crystal	symmetry	system	method	remark	surface energy γ [J/m2]
TaMnPt2	P4/mmm	(102) facet	r2SCAN meta-GGA	-	2.0
YbNiBi	F-43m	(100) facet	r2SCAN+rVV10	-	1.2
Ca2Ga3	Fdd2	(100) facet	r2SCAN meta-GGA	-	0.8
GaNbO4	Cmmm	(010) facet	r2SCAN meta-GGA	-	0.5
Ca2Al7	R-3m	(11-29) surface	DFT-LDA	-	1.0
SmNb2N4	Cmcm	(111) facet	r2SCAN meta-GGA	-	1.5
BaTi5O11	P21/c	(11-1) facet	r2SCAN+rVV10	-	1.1
SrPd3In2	P6/mmm	(11-21) surface	r2SCAN meta-GGA	-	1.0
La5Pb3	P63/mcm	(0001) facet	r2SCAN meta-GGA	-	0.7
TiBe8Sn7As12P4	P1	(011) facet	r2SCAN meta-GGA	perhaps lowered by a distortion	0.9
ScAgSn	P-62m	(10-11) facet	r2SCAN meta-GGA	-	1.2
Ti4Cd2N	Fd-3m	(331) facet	r2SCAN meta-GGA	-	1.4
Hg2SnSe4	I-4	(100) facet	r2SCAN+rVV10	-	0.6
Ca2Al3Sn	R-3m	(10-11) facet	r2SCAN meta-GGA	-	0.9
Pt9Ag17Al	R3m	(01-12) facet	r2SCAN meta-GGA	-	1.3
Y3InO6	R-3	(11-23) surface	r2SCAN meta-GGA	-	1.3